Computed values

| formula | symmetry | case | method | result |
|---|---|---|---|---|
| hexagonal mercuric oxide | - | neutral H interstitial, 24 atoms per supercell | r2SCAN+D3(BJ) | maximum displacement of a host atom from its unrelaxed position 0.246 Å |
| HfZrTiN₃ | Imm2 | neutral vacancy on the N sublattice (site 1 of 3), 30 atoms per supercell | r2SCAN+SOC | DOS near EF (about ±0.4 eV) 0.388 states/eV per atom |
| YGaPb | P-62m | (10-10) surface, 13.3 Å film | DFT-LDA | electron work function 3.4 eV |
| ordered Ge₀.₅Si₀.₅O₂(110) slab | C222₁ | thickness t = 15.0 Å | r²SCAN | mean nearest-neighbour (NN) spacing 1.636 Å; film thickness t from the outermost nuclear positions 13.85 Å; min. internuclear distance 1.593 Å |